Sb on Si's site in β-Si3N4 [P63/m] (charge 0, spin 1/2, about Cs symmetry, nucleus: N with 3 Si at 1.75 Å, 2.92 Å from the atom with the most spin) was studied in HSE06 (remark: this charge is never the stable one), where its isotropic ¹⁴N hfcc equals 7.30 MHz, its ¹⁴N anisotropic hyperfine constant b (A∥ = a + 2b) equals 1.59 MHz, its CQ(¹⁴N) equals -2.12 MHz, its asymmetry parameter of the electric-field-gradient (EFG) tensor equals 0.05, its net spin within the atom's Voronoi cell equals 0.045 electrons and its s contribution to the site's PAW-sphere spin magnetisation equals 0.003 electrons.